We ran r²SCAN on an O atom (bonded to 4 Zn; 2.59 Å from the defect) at an O vacancy holding two H (charge 0; as two H on metals; the missing O was bonded to 2 In and 2 Zn; nearest metals Zn at 2.1 Å, Zn at 2.1 Å, In at 2.2 Å, In at 2.8 Å and Zn at 3.2 Å) in a-InZnO (In:Zn = 1:5) (remark: not checked against measurements; a learned potential made the glass; with the core hole its sign may differ) and found that its initial-state ΔBE(O 1s) vs. the O mean in the defect-free film is -0.03 eV and its O 1s BE shift (initial state only, same atom, defective minus pristine) is 0.30 eV.

When one V atom on suspended single-layer 1H-WSe2 with one O substituting for Se on the upper side is calculated with HSE06+rVV10 on r2SCAN+rVV10 geometries (remark: not checked against measurements; the path crosses beside the opening; assumes that the spin changes freely; a lower state that displaces an atom of the sheet isn't counted), the out-of-plane migration barrier through the layer, starting at the deepest site is 2.39 eV.

When the complex formed by substitutional Al on the Ga site and substitutional Mn on the Ga site in gallium nitride (charge 0, spin 2, about Cs symmetry, nucleus: Ga with 4 N at 1.92 to 1.95 Å, 3.22 Å from the atom with the most spin, mean of 2 alike) is calculated with PBEsol on HSE06 geometries, the ⁶⁹Ga quadrupole coupling constant is 2.69 MHz and the spin-up minus spin-down electron count in the atom's Voronoi cell is 0.016 electrons.

When dissociation of adsorbed AlHBr into AlBr* and H* on Al-terminated ZrAl3(110) (D0₂₃ structure) is calculated with rev-vdW-DF2 (remark: this method missed its lab check), the activation energy from the adsorbed reactant is 0.27 eV.

When *CH3OH → *CH3O + *H on Mo(321) predosed with chlorine to 7.2 atoms nm⁻² (in-plane cell area 1.11 nm²) is calculated with rev-vdW-DF2 (remark: this method missed its lab check on clean surfaces' barriers; any barrier to entering the layer is left out), the Ea,app (from the gas-phase reactant) is -0.69 eV.

When heavily bismuth-doped AlN (P63mc, 2.78% of the nitrogen replaced, 1.3×10²¹ dopant atoms/cm³) (regularly spaced neutral dopants, constrained to the pristine r2SCAN cell, no SO coupling) is calculated with r²SCAN (remark: not checked against measurements), the energy of the lowest VBM-derived level in the doped crystal relative to the undoped VBM is -0.163 eV, the VBM spectral weight (lowest split component) is 85 %, the dopant-induced energy shift of the second-lowest-lying state split from the valence-band edge is 1.556 eV and the spectral weight of the second-lowest sublevel of the split valence band edge is 8 %.

We ran PBEsol on the band of the bend of OH bonded to two Al (the 4th highest in wavenumber of 4 such; one mode per cell) at the reacting site before the step Ru(chd)(CO)3 → Ru(chd)(CO)2* + CO (chd = 1,3-cyclohexadiene) on hydroxylated α-Al2O3(0001) (15.3 bridging OH/nm²) (in-plane cell area of 1.4 nm²) (remark: not checked against measurements; less sure, as it couples to atoms that were held; rough, from few k-points) and found that its infrared band strength per cell, summed over the two in-plane axes is 710 km/mol.

We ran optB88-vdW//rev-vdW-DF2 on SiH3Cl* → SiH2Cl* + H* over RuSi(110) in the CsCl structure type, Ru/Si-terminated, carrying 6.2 CO/nm² (in-plane cell area 0.97 nm²) (remark: the same calculation in rev-vdW-DF2 missed its lab check on clean surfaces' barriers; it may split as it lands) and found that its activation energy from the adsorbed reactant is 0.64 eV.

We ran r2SCAN on r2SCAN+rVV10 geometries on a surface Hf atom (bonded to 5 O, and to Cl of the adsorbate; 0.7 Å below the adsorbate-free surface's top heavy atom) beside reacted TaCl5 (split into Cl4Ta (on Hf and O) and Cl (on Hf)) on clean m-HfO2(001) (adsorbed at an areal density of 0.95/nm²) (remark: the surface is metastable, as it has a lower form; other products may be lower) and found that its ground-state q_Bader(Hf) is 2.59 e and its final-state Bader charge of Hf, including the core-hole charge is 2.71 e.

When a regular Si-O bond near the interface of SiO2 on the polar faces of Al0.25Ga0.75N (1.4 Å into the amorphous SiO2 from interface 2, the N face, (000-1), of Al0.25Ga0.75N against SiO2, total charge 0, reaction: Si-O + H2 → Si-H + H-O) is calculated with HISS + transition-state theory with a kT/h prefactor (remark: one path at one site in one model; the bonds that change differ from those named; the products have a lower arrangement; not checked against measurements), the log10 k_−1 (k_−1 in s⁻¹, reverse step, ZPE-corrected) at 125 °C is -2.3 and the log10 k_−1 (k_−1 in s⁻¹, reverse step, ZPE-corrected) at 400 °C is 4.1.

When a surface Zn atom (bonded to 3 O, and to F of the adsorbate; 0.1 Å above the adsorbate-free surface's top heavy atom; Zn-O 1.96 to 2.09 Å, Zn-adsorbate F 1.90 Å) beside reacted NF3 (split into FN (on O) and 2 × F (on Zn)) on clean (10-10) surface of wurtzite ZnO (adsorbed at an areal density of 0.75/nm²) is calculated with PBEsol ΔSCF on r2SCAN+rVV10 geometries (remark: its lab check passed, but had no case like this; other products may be lower), the Zn 2p3/2 relative binding energy (substrate line set to zero) is 0.68 eV.

When the band of the antisymmetric C-H stretch of CH3 bonded to Si (4 modes per cell) at the reacting site after the step O-H* + SiMe3(NEt2) → O-SiMe2(NEt2)* + CH4 on hydroxylated (101) face of α-cristobalite SiO2 with 4.9 OH nm⁻² present as single silanols (in-plane cell area of 1.6 nm²) is calculated with rev-vdW-DF2 (remark: not checked against measurements; the product may have lower forms), the integrated IR absorption intensity per cell, polarised along the surface normal is 12 km/mol.

We ran HSE06-D3(BJ)//r2SCAN+rVV10 on the reaction Fe(acac)* + 2 F* → Fe vacancy + FeF2(acac)(g) at a top Fe atom (originally bonded to 5 F) on FeF3(01-12) at its fivefold site (1.33 nm² cell) (remark: not checked against measurements) and found that its energy change on desorption of the etch product is 4.10 eV.

When a Zn atom (bonded to 4 O at 1.91 to 2.18 Å) in a-GaZnO (Ga:Zn = 2:1) (quenched sample no. 6, free of defects) is calculated with HSE06 on r2SCAN geometries (remark: such values missed their lab check; a learned potential made the glass), the C_Q(⁶⁷Zn) is 50.6 MHz.

When N2O on a Ge(100)-(2×1) slab whose dimers each hold one OH and one H, with all OH on the same side of the row (associative (non-dissociative) adsorption at 0.78 nm⁻²) is calculated with ωB97M-V//r2SCAN+rVV10 (remark: not checked against measurements; at best metastable, as a reacted form is lower in r2SCAN+rVV10), the adsorbate binding energy Eb (more negative = stronger binding) is -0.28 eV.

We ran r2SCAN+rVV10 on m-ZrO2 (space group P21/c) with substitutional Y at 3.12% and Gd at 3.12% of cation sites plus charge-compensating vacancies at 1.56% of O sites (cell and ions relaxed to zero stress, single Zr30YGdO63 SQS cell) and found that its ECN(Y) is 6.8, its average bond distance of Y to its bonded neighbors is 2.275 Å, its ECN(Zr) is 6.6, its average bond distance of Zr to its bonded neighbors is 2.139 Å, its ECN(Gd) is 6.7 and its average bond distance of Gd to its bonded neighbors is 2.293 Å.

When a surface Ta atom (bonded to H and 10 Ta; level with the adsorbate-free surface's top heavy atom; one of 4 alike) beside reacted B2H6 (split into 2 × BH2 (on Ta) and 2 × H (on Ta)) on clean Ta(110) (adsorbed at an areal density of 0.81/nm²) is calculated with r2SCAN on r2SCAN+rVV10 geometries (remark: other products may be lower), the ground-state q_Bader(Ta) is 0.11 e, the final-state Bader charge of Ta, including the core-hole charge is -0.59 e and the initial-state Ta 4f7/2 CLS range over like atoms (max − min) is 0.15 eV.

We ran r2SCAN with half a core hole on an O atom (neighbours Ga at 1.90 Å (which has 5 O), In at 2.15 Å (6 O), Zn at 2.20 Å (5 O), In at 2.27 Å (5 O)) in amorphous In-Ga-Zn-O (In:Ga:Zn = 3:2:1) (quenched structure 3, no defects, broadening of 1 eV, energy axis shifted so the ZnO peak matches experiment) (remark: such values missed their lab check; a learned potential made the glass) and found that its oxygen K-edge XAS onset (0.25 Mb cross-section threshold) is 531.96 eV, its centre of gravity of the oxygen K-edge X-ray absorption spectrum over 528–548 eV is 538.80 eV, its position of the 1st of 4 absorption peaks at the O K edge is 534.3 eV, its E_peak (O K-edge XAS, 2nd of 4 peaks) is 538.1 eV, its O K-edge absorption peak energy (3rd of 4 peaks) is 541.1 eV and its energy of the 4th of 4 peaks in the oxygen K-edge X-ray absorption spectrum is 545.6 eV.

We ran r2SCAN+rVV10 on a w-Al0.67Sc0.33N(0001) capacitor (Mo(110) electrodes, shorted, V = 0) (8 cation planes thick, ordered alloy with zigzag chains of the rarer cation, bcc Mo strained to fit the film, abrupt single-domain model, with Ru in place of the metal of the electrode's first plane at its top interface, polarized toward the top interface) (remark: not checked against measurements; an electrode reconstructed) and found that its out-of-plane polarisation at the film centre normalised to the bulk value is 102 %.

When interstitial O near the interface of Al2O3 on Al0.25Ga0.75N(0001) (0.9 Å into the amorphous Al2O3 from interface 1, the Ga face, (0001), of Al0.25Ga0.75N against Al2O3, bonded to 3 Al at charge +1, bonded to 3 Al at charge -2) is calculated with TASK (remark: one site in one model; a metastable level in HSE06; the same calculation in HSE06 missed its lab check), the ε(-1/-2) − E_VBM, Al0.25Ga0.75N is 1.06 eV.

When the gas-phase ligand exchange Ni(acac)2 + SiH(CH3)3 → NiH(acac) + Si(CH3)3(OC(CH3)(CHC(CH3)(O))) (acac: acetylacetonate) is calculated with ωB97M-V//ωB97X-D3(BJ) (remark: not checked against measurements; a ground state's spin is unsure), the reaction enthalpy ΔHr (298 K) is 114.5 kJ mol⁻¹, the reaction free energy ΔG at 100 °C and 1 bar is 103.6 kJ mol⁻¹, the reaction free energy ΔG at 200 °C and 1 bar is 100.7 kJ mol⁻¹, the reaction free energy ΔG at 300 °C and 1 bar is 97.7 kJ mol⁻¹ and the reaction free energy ΔG at 400 °C and 1 bar is 94.6 kJ mol⁻¹.

When one N2 molecule in a-InGaZnO4 (at one cell's bottleneck, in a ring of 4 Ga, 1 In, 1 Zn and 6 O atoms, centred 1.24 Å from the nearest atom of the undisturbed glass, closest contact N to O 2.04 Å, at the transition state) is calculated with r2SCAN+rVV10 (remark: a learned potential made the glass; bonds of the glass change; a lower path may be missing), the highest harmonic frequency from the guest-only partial Hessian is 2360 cm⁻¹, the harmonic vibrational frequency of the guest's 2nd highest mode with the glass atoms frozen is 380 cm⁻¹, the 3rd highest harmonic frequency from the guest-only partial Hessian is 330 cm⁻¹, the rigid-host harmonic frequency ω of guest mode 4 (in descending order of frequency) is 220 cm⁻¹ and the rigid-host harmonic frequency ω of guest mode 5 (in descending order of frequency) is 190 cm⁻¹.

We ran HSE06-D3(BJ)//r2SCAN+rVV10 on the reaction Zr(NMe2)3* + F* + HNMe2(g) → Zr(NMe2)4* + HF(g) at the added Zr atom (originally bonded to 6 F) on β-ZrF4(100) with one added ZrF4 unit (1.54 nm² cell) (remark: not checked against measurements; a state may be metastable) and found that its ΔE_uptake of the ligand is 1.63 eV.

We ran RPBE//r2SCAN+rVV10 on the reaction HF(g) → F(surface) + 1/2 H2(g) on (2×2)-O/Ir(111) (¼ ML, fcc hollow) after adsorption of 7.9 F per nm² (surface area of 1.02 nm² per cell) (remark: r2SCAN+rVV10 missed its lab check; a rebuilt layer, which a real surface needn't reach) and found that its mean ΔE_rxn from zero up to this coverage is 0.78 eV.